DFT results

Calculations on NiWSb2 (P63/mmc) with HSE06 yield a density of states within about 0.2 eV of the Fermi energy of 0.267 states/eV per atom.
With v2-sregTM, we obtain for Y2PdPb (P21/m) a calculated VBM–CBM gap of 0.00 eV.